First-principles data

an intermediate of the gas-phase ligand exchange SnCl2 + AlH(CH3)2 → SnHCl + Al(CH3)2Cl (singlet, with both the old and the new bonds) was studied in ωB97X-D3(BJ), where its r_Al–Cl (bond formed during the reaction) equals 2.29 Å and its Mayer bond order for the aluminum–chlorine bond established in the course of the reaction equals 0.64. Within ωB97X-D3(BJ), the transition state of the gas-phase ligand exchange MoCp2Cl2 + Al(CH3)3 → Mo(CH3)Cp2Cl + Al(CH3)2Cl (singlet pathway) (remark: spin-contaminated) is found to have an interatomic distance R(Al-Cl) of the incipient bond of 2.30 Å and a Mayer bond order (MBO) of the Al–Cl bond being formed of 0.64. Within ωB97X-D3(BJ), gaseous AlCl2(hmds) (name: (bis(trimethylsilyl)amido)dichloroaluminium) is found to have an Al–Cl distance (center to ligand) of 2.089 Å, a R_Al–N of 1.762 Å, a Cl–Al–Cl angle of 116 degrees and an angle subtended at Al by Cl and N of 122 degrees. Within ωB97X-D3(BJ), the reactant complex of the gas-phase ligand exchange NiH(tmeda)Cl + AlH3 → NiH2(tmeda) + AlH2Cl (triplet; tmeda: tetramethylethylenediamine) is found to have a r_Al–Cl (bond formed during the reaction) of 4.25 Å and a Mayer bond order for the aluminum–chlorine bond established in the course of the reaction of 0.02.